First-principles data

Within r²SCAN+rVV10, the thallium americium iodide TlAm2I6 (space group P-31m) is found to have an Am–I nearest-neighbor distance of 3.15 Å and a Tl–I nearest-neighbor distance of 3.44 Å.